First-principles data

cubic ordered Ga0.875Al0.125As (#216), substitutional vanadium impurity at the Al site, chemically ordered alloy / DD-RSH-CAM (remark: this method missed its lab check on levels) / E_ZPL (hole capture, initial charge -1): 1.23 eV / lattice reorganization energy λ (h⁺ capture, initial q = -1): 0.18 eV / average phonon energy ⟨ħω⟩ for hole trapping at a defect of charge -1: 22 meV / lower limit of the Huang-Rhys parameter for hole capture at q = -1: 8.2 / classical energy barrier for hole capture by multiphonon emission at charge -1: 1.49 eV / emission peak energy for radiative hole capture in charge state -1: 1.04 eV